LuRh3H8 [Pm-3m]
functional: r²SCAN
ΔE_f: -0.2 eV per atom